LAK on r2SCAN geometries run on amorphous 2:2:1 indium-gallium-zinc oxide, In atom (bonded to 5 O; 3.03 Å from the defect) at interstitial H (charge -1; as a hydroxyl; nearest metals Zn at 2.4 Å, Ga at 2.5 Å, In at 2.5 Å, In at 3.0 Å and Ga at 3.2 Å) (remark: such values missed their lab check, which had only other elements; a learned potential made the glass; it may ionize in a larger cell; metals trap two of the electrons, and in HSE06 such forms are almost never as stable as charge +1; the sign means little, as η is near 1) finished: indium-115 quadrupolar coupling C_Q = 116 MHz